Simulation summary

According to r2SCAN meta-GGA, Al1 Cd1 Cu1 S3 [Cm] (remark: doubtful) has a directionally averaged hole effective mass (harmonic mean) of 1.023 m_0. According to PBEsol+D3(BJ)+U, Se3 Te1 Zn4 [I-42m] has a directionally averaged hole effective mass (harmonic mean) of 0.254 m_0.